Task: estimate the PBEsol on r2SCAN+rVV10 geometries result for the 180° domain wall on (010) in polar orthorhombic (Pca21) Hf0.964Si0.036O2 (with the tetragonal pattern reversed and the polar layers in register, which is locally Pbca, one random arrangement of 168 sites) (remark: not checked against measurements).
Answer: average barrier for the planar wall to advance one step, O not leaving its cation tetrahedron 461 mJ/m²